Calculated properties

AM05 run on Ni₃Si₄(010) surface (space group C2/m, monoclinic), 9.0 Å thick film finished: electron work function = 4.74 eV
r²SCAN+SOC run on Pt2CuIn (space group I4/mmm), (100) surface, 8.1 Å film finished: electron work function = 4.74 eV
rMGGAC run on Sr₂Pd₂Ga(100) surface (space group Immm, orthorhombic), 8.6 Å thick film finished: electron work function = 2.63 eV
r2SCAN run on Mo5Pt4 (space group I4/mmm), (110) surface, 11.8 Å film finished: electron work function = 4.50 eV
HSE06 run on Mg₂ScZn(100) surface (space group I4/mmm, tetragonal), 11.3 Å thick film finished: electron work function = 3.65 eV
HISS run on Ca₃In₃Sn₂(010) surface (space group Cmcm, orthorhombic), 11.6 Å thick film finished: electron work function = 3.14 eV
HSE06 run on LaPdGe₂, thin (001)-oriented layer, ~9 Å thick, outermost La replaced by Y finished: electron work function = 4.26 eV
LDA run on Hf₄MoPd(101) surface (space group P4/mmm, tetragonal), 9.4 Å thick film finished: electron work function = 3.66 eV
PBEsol run on TiWN₂(11-20) surface (space group P3m1, trigonal), 4.6 Å thick film finished: electron work function = 3.69 eV
LDA run on MgNiSn₂(100) surface (space group Cmmm, orthorhombic), 6.9 Å thick film finished: electron work function = 4.43 eV
HISS run on LaPtGa₂, thin (001)-oriented layer, thickness: approx. 9 Å, indexing: ordered cell, substitution: In for outermost Ga finished: electron work function = 4.36 eV
BEEF-vdW run on FePdAl₂(110) surface (space group P4/mmm, tetragonal), 6.2 Å thick film finished: electron work function = 4.94 eV
rev-vdW-DF2 run on ZrIrP(10-10) surface (space group P-62m, hexagonal), 22.1 Å thick film finished: electron work function = 3.55 eV
r2SCAN run on GdPdSb, thin (10-10)-oriented layer, ~8 Å thick, outermost Pd replaced by Pt finished: electron work function = 4.38 eV
HSE06 run on WSi2C3 (space group Imm2), (010) surface, 14.3 Å film finished: electron work function = 5.36 eV
r²SCAN+rVV10 run on ScRhCoIn(110) surface (space group F-43m, cubic), 11.0 Å thick film finished: electron work function = 4.29 eV